Ba<sub>2</sub>YNbO<sub>6</sub> (I4/m, #87) was studied in r²SCAN, where its phonon free energy F<sub>ph</sub>(50 K) equals 52 meV per atom, its phonon free energy F<sub>ph</sub>(100 K) equals 49 meV per atom, its phonon free energy F<sub>ph</sub>(200 K) equals 35 meV per atom, its phonon free energy F<sub>ph</sub>(298 K) equals 12 meV per atom, its phonon free energy F<sub>ph</sub>(600 K) equals -96 meV per atom and its phonon free energy F<sub>ph</sub>(1000 K) equals -296 meV per atom.